| Compound | System | Method | Mean nearest-neighbor separation [Å] | Geometric thickness (center to center of the outermost atoms) [Å] | Average interlayer spacing [Å] |
|---|---|---|---|---|---|
| 24H-cadmium diiodide | nanosheet, number of layers: 4 | r2SCAN+D3(BJ) | 3.001 | 24.18 | 6.912 |